Computed values

formula  space group  functional  bulk modulus [GPa]
Zr3TaC2  P-3m1  PBEsol  146